DFT results

Within r2SCAN+rVV10, Ag₃Sn₃Ge₂P₆ (space group I-43m) is found to have a density of 5.45 g cm⁻³, a decomposition energy ΔE_d (compound minus competing phases) of 59 meV/atom and an E_coh of 3.53 eV/atom.
Within r2SCAN+rVV10, MoTe3O9 (space group R-3) is found to have a density of 5.69 g cm⁻³, a decomposition energy ΔE_d (compound minus competing phases) of 14 meV/atom and an E_coh of 4.41 eV/atom.
Li2Mg2Zr2Ir2Sn3 (space group P-3m1) was studied in r2SCANh, where its density equals 7.72 g cm⁻³ and its decomposition energy ΔE_d (compound minus competing phases) equals 197 meV/atom.
Within r2SCAN+rVV10, Te3Se (space group P3121) is found to have a density of 5.95 g cm⁻³, a decomposition energy ΔE_d (compound minus competing phases) of 5 meV/atom and an E_coh of 2.56 eV/atom.
As measured, CuGaO2 (R-3m) has a density of 6.034 g/cm³ (X-ray). Within r2SCAN+U+rVV10, α-copper gallium oxide is found to have a density of 6.34 g cm⁻³ and a decomposition energy ΔE_d (compound minus competing phases) of -33 meV/atom.
Sr₄La₄Al₅TaSi₂O₂₄ (space group P-42m) was studied in r²SCAN, where its density equals 6.34 g cm⁻³, its decomposition energy ΔE_d (compound minus competing phases) equals 79 meV/atom and its E_coh equals 6.56 eV/atom.
Within r2SCAN+U, beta-chromium(III) phosphate is found to have a density of 3.93 g cm⁻³ and a decomposition energy ΔE_d (compound minus competing phases) of -36 meV/atom.
Experiment gives InN (P63mc) a density of 6.81 g/cm³ (298 K). Experiment gives InN (wurtzite, P63mc) a cohesive energy of 175 kcal/mol. InN (indium(III) nitride) (space group P4₂/mnm) was studied in r²SCAN, where its density equals 6.55 g cm⁻³, its decomposition energy ΔE_d (compound minus competing phases) equals 47 meV/atom and its E_coh equals 3.64 eV/atom.
Within r²SCAN, RuSb₂Te (space group P2₁/c) is found to have a density of 7.71 g cm⁻³, a decomposition energy ΔE_d (compound minus competing phases) of -30 meV/atom and an E_coh of 3.73 eV/atom.
Within r2SCAN+U, TiNbO4 (space group C2/c) is found to have a density of 5.38 g cm⁻³.
Within r²SCAN, InSn₂TeSe₂ (space group Imm2) is found to have a density of 6.14 g cm⁻³, a decomposition energy ΔE_d (compound minus competing phases) of 71 meV/atom, an E_coh of 3.10 eV/atom and an electronic DOS g(E_F) of 0.12 per eV per atom.
Within r²SCAN, ZnSi2C2 (space group R-3m) is found to have a density of 3.87 g cm⁻³, a decomposition energy ΔE_d (compound minus competing phases) of 318 meV/atom, an E_coh of 5.13 eV/atom and an electronic DOS g(E_F) of 0.10 per eV per atom.
Within SCAN, ScAgSn (space group F-43m) is found to have a density of 6.76 g cm⁻³ and an electronic DOS g(E_F) of 0.09 per eV per atom.
In the lab, ThTe (CsCl type, Pm-3m) shows a density of 10.65 g/cm³ (X-ray density). ThTe (space group Fm-3m) was studied in r2SCAN+rVV10, where its density equals 9.58 g cm⁻³, its decomposition energy ΔE_d (compound minus competing phases) equals 99 meV/atom, its E_coh equals 5.61 eV/atom and its electronic DOS g(E_F) equals 0.79 per eV per atom.
TaNiGa (space group P6₃/mmc) was studied in r²SCAN, where its density equals 12.16 g cm⁻³, its decomposition energy ΔE_d (compound minus competing phases) equals 78 meV/atom, its E_coh equals 5.47 eV/atom and its electronic DOS g(E_F) equals 0.84 per eV per atom.
CaHf₅TiTaCo₇Sb₈ (space group R3m) was studied in GGA-PBEsol, where its density equals 9.84 g cm⁻³, its decomposition energy ΔE_d (compound minus competing phases) equals 13 meV/atom and its electronic DOS g(E_F) equals 0.08 per eV per atom.